With ωB97M-V//ωB97X-D3(BJ), we obtain for the gas-phase dissociative electron attachment e⁻ + Htriaz → triaz⁻ + H (parent molecule: 1,3-diisopropyltriazene, triaz: the neutral radical of the 1,3-diisopropyltriazenido ligand) (remark: not checked against measurements) a 0 K thermochemical threshold energy of 2.05 eV.
Calculations on the gas-phase reaction LaF3 → LaF2 + F with CCSD(T)//PBE0-D3(BJ) (remark: not checked against measurements) yield a DH_298 (bond dissociation enthalpy) of 640.9 kJ/mol.
With HSE06 + Boltzmann transport with a constant mean free path, we obtain for β1-Ni$_{3}$Si (r²SCAN geometry) (remark: the same calculation in r2SCAN missed its lab check; the mean Hall coefficient's sign depends on the scattering that is assumed) an ordinary Hall effect (OHE) coefficient at 295 K (weak field, negative for electrons) of 1.52 ×10⁻¹⁰ m³/C.
As measured, Ni3C (hexagonal, R-3c) has a formation enthalpy of 36 kJ/mol (298 K). With optB88-vdW//rev-vdW-DF2, we obtain for rhombohedral Ni$_{3}$C (remark: not checked against measurements) a ΔH$_{f}$ of 0.1 eV atom⁻¹.
With HSE06 + Boltzmann transport with a constant mean free path, we obtain for Ti$_{2}$GaN MAX phase (r²SCAN geometry) (remark: the same calculation in r2SCAN missed its lab check) an ordinary Hall coefficient for B ∥ a and ω$_{cτ}$ ≪ 1 at 295 K (R$_{H}$ < 0 for electrons) of -2.77 ×10⁻¹⁰ m³/C, a normal Hall coefficient at 295 K in a weak magnetic field parallel to c (negative for n-type conduction) of -4.24 ×10⁻¹⁰ m³/C and an ordinary Hall effect (OHE) coefficient averaged over orientations at 295 K (weak field, negative for electrons) of -3.26 ×10⁻¹⁰ m³/C.
Calculations on SiMe3(NMe2) adsorbed on a free monolayer of WS2 (molecularly adsorbed at 0.72 per nm²) with HSE06-D3//r2SCAN+rVV10 (remark: not checked against measurements) yield an adsorbate binding energy E$_{b}$ (more negative = stronger binding) of -0.80 eV.
With HSE06, we obtain for a H dopant on a Te site in ZnTe (remark: this method missed its lab check) a q$_{max}$ (stable charge states) of 1 e and a lowest thermodynamically stable charge state of -2 e.
With PBEsol, we obtain for the band of the umbrella of GeH3 bonded to Si (one mode per cell) at the reacting site after the step GeH4(g) → GeH3* + H* (at two neighbouring top atoms (bare Si and bare Si)) on otherwise H-saturated Si(111) surface (1.2 nm² surface cell) (remark: not checked against measurements; the product may have lower forms) an IR band intensity per simulation cell (electric field along the surface normal) of 72 km/mol.
With RPBE//rev-vdW-DF2, we obtain for the reaction SiOC(CH3)(CHC(CH3)(O))* → acac* + Si* on Si-terminated PtSi(011) (axes b < a < c) (acac: acetylacetonate) (remark: the barrier may be too low, as DFT didn't follow the whole path; a much lower path may exist) an energy barrier for the surface reaction from the adsorbed initial state of 1.37 eV.
With RPBE, we obtain for Rh(ads) on the MnP-type RhSi(011) surface (Si termination) (bulk-terminated, minimum-surface-energy termination) (remark: not checked against measurements) an E$_{f}$^eff at 300 °C (relative to stoichiometric bulk) of 1.28 eV.
Calculations on the reaction CH3CH2CH2* → CH3CHCH2* + H* on Cu(111) with harmonic transition-state theory on r2SCAN+rVV10//rev-vdW-DF2 (remark: the same calculation in rev-vdW-DF2 missed its lab check on barriers) yield a log10 k$_{fwd}$ (s⁻¹) at 200 °C of 7.8, a log10 k$_{fwd}$ (s⁻¹) at 300 °C of 8.6, a log10 k$_{fwd}$ (s⁻¹) at 400 °C of 9.2 and a log10 of the reverse reaction rate per site in s⁻¹ at unit coverages and 300 °C of 7.2.
Calculations on an O atom (bonded to 3 In and 1 Zn; 2.58 Å from the defect) at interstitial H (charge -1; as H on metal; nearest metals Ga at 1.8 Å, In at 1.8 Å, Zn at 2.5 Å, In at 2.8 Å and Ga at 2.8 Å) in amorphous mixed oxide of indium, gallium and zinc in the atomic proportions 4:2:3 with LAK on r2SCAN geometries (remark: such values missed their lab check; a learned potential made the glass; usually not the lowest form at this charge) yield a ¹⁷O C_Q of -2.15 MHz.
With LAK ΔSCF on r2SCAN geometries, we obtain for an O atom (neighbours In at 2.08 Å (which has 6 O), In at 2.22 Å (6 O), Zn at 2.25 Å (5 O), In at 2.27 Å (6 O)) in amorphous indium-zinc oxide (5:1 In:Zn) (quenched, defect-free, sample ID 2) (remark: not checked against measurements; a learned potential made the glass) a core-electron binding energy shift ΔCEBE of O 1s from the O mean in the defect-free film of -0.43 eV.
Calculations on the aqueous half-reaction [CrO2F2(OH)]⁻ + H2O + 3 H⁺ + 3 e⁻ ⇌ [CrF2(OH)2(H2O)2]⁻ with r2SCAN-D4/SMD//B3LYP-D4 with no outer waters (remark: the same calculation in ωB97M-V/SMD missed its lab check; the method's mean absolute error on like measurements is 0.26 V) yield a standard half-cell reduction potential versus SHE of 0.88 V.
With transition-state theory on optB88-vdW//r2SCAN+rVV10, we obtain for the reaction O-H* + Ru(EtCp)2 → O-Ru(EtCp)* + EtCpH (Ru(EtCp)2 = bis(ethylcyclopentadienyl)ruthenium) at a full inhibitor layer of pyridine (bound by pyridine + H* → C5H6N*; 1.4 per nm²) on amorphous TiO$_{2}$ with 4.1 OH/nm² (surface cell area 1.46 nm², p = 10 Pa) (remark: not checked against measurements; one patch of a glass that a learned potential made; the reference layer relaxed to a lower form; with estimated vibrations) a log10(r$_{net}$ / s⁻¹) per site at 150 °C, competing reactions neglected of -14.1, a log10(r$_{net}$ / s⁻¹) per site at 250 °C, competing reactions neglected of -11.7 and a log10(r$_{net}$ / s⁻¹) per site at 350 °C, competing reactions neglected of -10.1.
Calculations on a 6-atom Au cluster on a single sheet of h-BN (adsorption only, no surface reaction) with HSE06+D3(BJ)//r2SCAN+rVV10 (remark: the same calculation in r2SCAN+rVV10 missed its lab check) yield an energy of the heaped or upright form less the flat-lying form of 0.32 eV.